Ga interstitial near the amorphous Al2O3/amorphous InGaZn4O7 interface, 0.2 Å into the amorphous Al2O3 from interface 1, bonded to 4 O at charge +3, bonded to 3 O + 2 Zn at charge +1 by HSE06 hybrid DFT (remark: one site in one model; one charge is only metastable; includes a wider rearrangement of the stack; the defect moves or rebonds away from this site; not converged with the cell's size; its depth differs with its charge; this method missed its lab check) => +3/+2 trap level above the valence band edge of amorphous InGaZn4O7 2.99 eV, depth of the (+3/+2) defect level below the conduction band edge of amorphous InGaZn4O7 -0.51 eV, +3/+2 trap level above the valence band edge of amorphous Al2O3 2.85 eV, depth of the (+3/+2) defect level below the conduction band edge of amorphous Al2O3 2.59 eV, +3/+1 trap level above the valence band edge of amorphous InGaZn4O7 2.49 eV, depth of the (+3/+1) defect level below the conduction band edge of amorphous InGaZn4O7 -0.02 eV
N interstitial near the amorphous HfO2/amorphous InGaZn4O7 interface, 0.6 Å into the amorphous HfO2 from interface 2, bonded to 3 O at charge +5, bonded to 1 Hf + 1 In + 1 O + 1 Zn at charge -1 by HSE06 hybrid DFT (remark: one site in one model; one charge is only metastable; includes a wider rearrangement of the stack; its depth differs with its charge; this method missed its lab check) => +2/+1 trap level above the valence band edge of amorphous InGaZn4O7 2.53 eV, depth of the (+2/+1) defect level below the conduction band edge of amorphous InGaZn4O7 -0.06 eV, +2/+1 trap level above the valence band edge of amorphous HfO2 2.53 eV, depth of the (+2/+1) defect level below the conduction band edge of amorphous HfO2 3.02 eV